Calculations on the gas-phase dissociative ionization e⁻ + MoCl3(OMe) → MoCl2(OMe)⁺ + Cl + 2 e⁻ with B2GP-PLYP-D3(BJ)//ωB97X-D3(BJ) (remark: not checked against measurements) yield a thermochemical threshold at 0 K of 11.29 eV.